* Pd7GaP2 (space group I4/mmm, #139): r2SCAN meta-GGA ratio of absorption cross-section to particle volume for a small sphere suspended in water at wavelengths of 400 to 700 nm 18 μm²/μm³, ratio of absorption cross-section to particle volume for a small sphere suspended in water at wavelengths of 700 to 1350 nm 4.1 μm²/μm³
* MgWRu2 (space group Fm-3m): r2SCAN meta-GGA ratio of absorption cross-section to particle volume for a small sphere suspended in water at wavelengths of 400 to 700 nm 5.3 μm²/μm³, ratio of absorption cross-section to particle volume for a small sphere suspended in water at wavelengths of 700 to 1350 nm 2.2 μm²/μm³